First-principles data

* ZrNbB2 (space group Amm2), (001) surface: the study of a molecule's splitting in DFT (r2SCAN, on a path from the gas that only a learned potential relaxed) (remark: on the Nb side of (001)) kinetic barrier to dissociative adsorption of H2 gas with the r2SCAN meta-GGA 0 eV
* CdAlSbTe (space group R3m, #160), (11-20)-oriented surface: r2SCAN (remark: on (11−20), next to Al and Sb) kinetic barrier to dissociative adsorption of H2 gas with the r2SCAN meta-GGA 0.989 eV, energy of dissociatively adsorbed H2 with adjacent fragments, using the r²SCAN functional 0.23 eV, H2 dissociation TS energy (r2SCAN) 0.99 eV
* Cu2BeGeTe4 (space group I-42m), (102) surface: r2SCAN (remark: on (102), next to Ge and Te) kinetic barrier to dissociative adsorption of H2 gas with the r2SCAN meta-GGA 0.63 eV, r2SCAN E_act for H2_ads dissociation 0.69 eV, H2 dissociation TS energy (r2SCAN) 0.63 eV, energy of dissociatively adsorbed H2 with adjacent fragments, using the r²SCAN functional 0.10 eV
* yttrium nickelate (YNiO3) (space group Pnma, #62), (11-2)-oriented surface: r2SCAN (remark: on (11−2), next to Ni and O) kinetic barrier to dissociative adsorption of H2 gas with the r2SCAN meta-GGA 0.16 eV, r2SCAN E_act for H2_ads dissociation 0.30 eV, H2 dissociation TS energy (r2SCAN) 0.16 eV, energy of dissociatively adsorbed H2 with adjacent fragments, using the r²SCAN functional -1.83 eV
* Y2N (space group R-3m, #166), (0001)-oriented surface: r2SCAN (remark: on (0001), nearest to Y) kinetic barrier to dissociative adsorption of H2 gas with the r2SCAN meta-GGA 0.274 eV, H2 dissociation TS energy (r2SCAN) 0.27 eV
* CeGa2 (space group P6/mmm, #191), (10-11)-oriented surface: the study of a molecule's splitting in DFT (r2SCAN, on a path from the gas that only a learned potential relaxed) (remark: on (10−11)) kinetic barrier to dissociative adsorption of H2 gas with the r2SCAN meta-GGA 0 eV
* Nb3Zn3N (space group Fd-3m, #227), (111)-oriented surface: r2SCAN (remark: on the Zn side of (111), with the saddle 0.67 eV below the gas) kinetic barrier to dissociative adsorption of H2 gas with the r2SCAN meta-GGA 0 eV
* BeGeAs2 (space group I-42d, #122), (110)-oriented surface: r2SCAN (remark: on (110), nearest to As and Ge) kinetic barrier to dissociative adsorption of H2 gas with the r2SCAN meta-GGA 0.473 eV, H2 dissociation TS energy (r2SCAN) 0.47 eV